Simulation summary

DFT (r2SCAN) predicts that the Mo_Ru-O_i pair in Ru [P63/mmc] (supercell of 96 sites, d_pair = 1.89 Å, no host neighbors in common, CN(O–Ru) = 3) (remark: not checked against measurements) has a binding energy (positive if they attract) of 0.344 eV.